Computed values

Rb2LaScSe4 (P2/m) by r2SCAN+rVV10 -> magnitude of C_Q(Sc) 5.29 MHz, highest ν_NQR(Sc) 1.09 MHz
MnCrTi(PO4)3 (R3c) by r2SCAN+U -> magnitude of C_Q(Cr) 2.39 MHz, highest ν_NQR(Cr) 1.19 MHz, electric field gradient V_zz at Ti 0.27 ×10²¹ V/m², Ti quadrupolar asymmetry parameter η_Q 0.00, magnitude of C_Q(Ti) 1.59 MHz, highest ν_NQR(Ti) 0.341 MHz
Cs2Li2ZrTe4 (C222) by r2SCAN+rVV10 -> magnitude of C_Q(Zr) 2.93 MHz, highest ν_NQR(Zr) 0.876 MHz, electric field gradient V_zz at Te 4.93 ×10²¹ V/m², Te quadrupolar asymmetry parameter η_Q 0.68
ThPdAl (P-62m) by r2SCAN meta-GGA -> magnitude of C_Q(Al) 2.79 MHz, highest ν_NQR(Al) 0.764 MHz